First-principles data

- Lu₄O₄Se₃ in Amm2: r2SCAN shifted to the HSE06 gap refractive index for 589 nm light polarised parallel to the a-axis 5.42, index of refraction for b-polarized light (589 nm) 2.46, n (E ∥ c, λ = 589 nm) 2.32
- KLiPuSe₃ in Cmcm: r2SCAN+rVV10 shifted to the HSE06 gap static refractive index n(0) 2.65, electronic dielectric constant 7.00, real part of the complex refractive index at 589 nm 2.39, long-wavelength Δn 0.566, birefringence value (Δn) at λ = 589 nm 0.258, lowest photon energy with direct absorption coefficient α_dir ≥ 1 μm⁻¹ 1.59 eV
- TaNiIrZn in I4̄m2: r²SCAN absorption cross section per particle volume (C_abs/V) for a small sphere immersed in water, 400 to 700 nm 10 μm²/μm³, absorption cross section per particle volume (C_abs/V) for a small sphere immersed in water, 700 to 1350 nm 3.3 μm²/μm³
- Ba₂LaTeO₆ in I4/m: r²SCAN formation enthalpy -2.57 eV per atom
- C₁₈H₂₂I₂N₂O₇ in C2: r2SCAN with spin–orbit coupling VB spin splitting 11 meV, linear-in-k valence-band spin-splitting parameter 0.08 eV Å, magnitude of the conduction-band spin splitting 7 meV, conduction-band spin-splitting coefficient α 0.08 eV Å
- SrAuIn₂ in P2₁/m: r²SCAN spectral width of the indefinite-permittivity range 0.00 eV, ⟨ε_2^inter⟩ (800–2500 nm) 32
- KTcBr₃ in C2/m: r2SCAN+rVV10 mean atoms-in-molecules (AIM) basin volume for K 21.4 Å^3, mean atoms-in-molecules (AIM) basin volume for Tc 17.4 Å^3, mean atoms-in-molecules (AIM) basin volume for Br 36.5 Å^3
- YScPd₂Ga₂ in P3̄m1: r²SCAN g(E_F) 0.52 per eV per atom
- LiFePtO4 in Imma: r2SCAN+U formation enthalpy -1.45 eV per atom
- LaAl3Br12 in P3121: r2SCAN+rVV10 second-order elastic constant C11 14.6 GPa, second-order elastic constant C12 5.9 GPa, second-order elastic constant C13 6.4 GPa, second-order elastic constant C33 20.3 GPa, second-order elastic constant C44 4.8 GPa, second-order elastic constant C14 1.0 GPa
- Lu2Mo3Si4 in Pnma: r²SCAN atomic volume 16.2 A^3/atom
- La₄NiRh in P2₁/m: r²SCAN number of 5d electrons per lanthanum atom in filled states 2.2, band center ε_5d − E_F of occupied La states -1.58 eV, number of 4f electrons per lanthanum atom in filled states 0.2, band center ε_4f − E_F of occupied La states -1.57 eV, number of 3d electrons per nickel atom in filled states 8.8, band center ε_3d − E_F of occupied Ni states -1.98 eV
- RbInP₂S₇ in C2: HSE06 theoretical band gap E_g 3.18 eV
- Ag4Zn3In in Immm: r²SCAN atomic volume 16.8 A^3/atom
- SrHg₂O₂Cl₂ in P2₁/c: r²SCAN principal component of the electric field gradient at the strontium site 4.17 ×10²¹ V/m², asymmetry parameter η of the Sr EFG tensor 0.99, Sr quadrupolar coupling constant C_Q (absolute value) 30.7 MHz, max. NQR freq. (Sr) 4.69 MHz
- Tl₃Cu₂Cl₄F₂ in I4/mmm: HSE06 largest absolute integrated magnetization in any Cu atomic sphere 0.32 Bohr magnetons